{"formula": "Sc3Au4In", "sg": "P4/mmm, no. 123", "xc": "r2SCAN meta-GGA", "Fermi-level DOS projected onto Sc 3d orbitals (per eV per Sc atom)": 0.76, "Fermi-level DOS projected onto Au 5d orbitals (per eV per Au atom)": 0.080, "Fermi-level DOS projected onto In 5s orbitals (per eV per In atom)": 0.028, "Fermi-level DOS projected onto In 5p orbitals (per eV per In atom)": 0.41}
{"formula": "FrTl2Cl3", "sg": "I4/mmm, no. 139", "xc": "r2SCAN+rVV10", "in-plane (ab) electron effective mass [m₀]": 0.40, "electron effective mass along the c axis [m₀]": 29}
{"formula": "Mn2VGa", "sg": "P4/mmm, no. 123", "xc": "r2SCAN meta-GGA", "abs(CQ) for V [MHz]": 0.936, "highest V NQR frequency [MHz]": 0.201, "EFG Vzz (Ga) [×10²¹ V/m²]": 4.01, "Ga quadrupolar asymmetry parameter ηQ": 0.00, "abs(CQ) for Ga [MHz]": 16.6, "highest Ga NQR frequency [MHz]": 8.29}
{"formula": "LaAu(CO3)2", "sg": "C2/c, no. 15", "xc": "r2SCAN meta-GGA", "bulk elastic modulus [GPa]": 74}
{"formula": "Sr2Mg6Ag3", "sg": "P-62m, no. 189", "xc": "r2SCAN meta-GGA", "σ_abs/V for a small spherical nanoparticle in water at λ = 400–700 nm [μm²/μm³]": 24, "σ_abs/V for a small spherical nanoparticle in water at λ = 700–1350 nm [μm²/μm³]": 2.4}
{"formula": "Cu2InAlSe2S2", "sg": "P1, no. 1", "xc": "r2SCAN shifted to the HSE06 gap", "calculated E_onset − Eg [eV]": 0.07, "direct absorption onset at α = 10 μm⁻¹ [eV]": 2.82, "optical absorption coefficient for vertical transitions at a wavelength of 589 nm [per μm]": 4.0, "maximum theoretical PV efficiency for a 0.5-micrometer-thick absorber (direct absorption only) [%]": 25.8}
{"formula": "Zr7Zn", "sg": "Fm-3m, no. 225", "xc": "r2SCAN meta-GGA", "real part of the dielectric function at 633 nm": -9.8, "imaginary part of the dielectric constant at a wavelength of 633 nm": 14}
{"formula": "YbGe(PO4)2", "sg": "C2/c, no. 15", "xc": "r2SCAN meta-GGA", "ΔEf [eV per atom]": -2.48}
{"formula": "RbYGeS3", "sg": "P21/m, no. 11", "xc": "r2SCAN+rVV10", "occupation n_3p per S atom": 4.8, "centre of gravity of the occupied S 3p states with respect to the top of the valence band [eV]": -2.46}
{"formula": "GaCrRuO6", "sg": "P42nm, no. 102", "xc": "r2SCAN+U", "in-plane (ab) electron effective mass [m₀]": 3.5, "electron effective mass along the c axis [m₀]": 3.9}
{"formula": "BaGa2B2O7", "sg": "Cmcm, no. 63", "xc": "r2SCAN meta-GGA", "G-modulus [GPa]": 35.1, "Young's modulus of elasticity [GPa]": 93.1, "Poisson's coefficient ν": 0.33, "crystal density [g/cc]": 4.59, "incompressibility K [GPa]": 85.6, "universal anisotropy": 1.9}
{"formula": "C10H12Br4CuN2", "sg": "C2/c, no. 15", "xc": "r2SCAN+rVV10", "ΔEf [eV per atom]": -0.16}
{"formula": "CsPOS2", "sg": "Immm, no. 71", "xc": "r2SCAN+rVV10", "occupation n_3p per S atom": 4.6, "centre of gravity of the occupied S 3p states with respect to the top of the valence band [eV]": -1.62}
{"formula": "FeSi-type OsSi", "sg": "P213", "xc": "r2SCAN shifted to the HSE06 gap+SOC", "optical absorption coefficient for vertical transitions at a wavelength of 589 nm [per μm]": 22, "maximum theoretical PV efficiency for a 0.5-micrometer-thick absorber (direct absorption only) [%]": 24.4}
{"formula": "Ba2ZnH6", "sg": "Fm-3m, no. 225", "xc": "r2SCAN meta-GGA", "atomic volume [Å³/atom]": 13.8}
{"formula": "Ca[B(OH)4]2", "sg": "P-1, no. 2", "xc": "r2SCAN+rVV10", "mean atoms-in-molecules (AIM) charge on Ca [e]": 1.67, "mean atoms-in-molecules (AIM) charge on H [e]": 0.62, "mean atoms-in-molecules (AIM) charge on B [e]": 2.43, "mean atoms-in-molecules (AIM) charge on O [e]": -1.43}